At the DFT-r2SCAN level, the (10$\bar{1}$1) face of trigonal zirconium tin oxide (ZrSn$_{2}$O$_{6}$) (P$\bar{3}$1m) shows a surface energy per unit area of 1.20 J/m^2.

At the DFT-r2SCAN level, the (201) face of L10 VRh shows a surface energy per unit area of 2.71 J/m^2.

At the DFT-r2SCAN level, the (100) face of orthorhombic Ti$_{4}$CrMnInAl (Pmm2) shows a surface energy per unit area of 1.83 J/m^2.

According to r2SCAN+rVV10, the (110) face of tetragonal Cr$_{4}$Pd intermetallic (I4/m) has a surface energy per unit area of 2.32 J/m^2.

At the DFT-r2SCAN level, the (120) face of orthorhombic iron cobalt boride (FeCo$_{2}$B) (Pnma) shows a surface energy per unit area of 2.82 J/m^2.

At the r2SCAN+rVV10 level, the (01$\bar{1}$2) face of rhombohedral nitrogen dioxide (R$\bar{3}$) (remark: perhaps lowered by a distortion) shows a surface energy per unit area of 0.06 J/m^2.

At the DFT-r2SCAN level, the (11$\bar{2}$0) face of rhombohedral ZrTa$_{4}$Mn$_{5}$ intermetallic (R$\bar{3}$m) (treated as non-magnetic) shows a surface energy per unit area of 3.10 J/m^2.

At the r2SCAN+rVV10 level, the (0001) face of rhombohedral antimony telluride (R$\bar{3}$m) shows a surface energy per unit area of 0.17 J/m^2.